Simulation summary

Task: estimate the r2SCAN result for Ca2YO3 (P-3m1, trigonal).
Answer: formation energy -3.14 eV/atom

Q: What does MACE-MPA-0 (machine-learned potential) give for Pb2Hg3SSe4 (R3m)?
A: The formation energy is -0.32 eV/atom.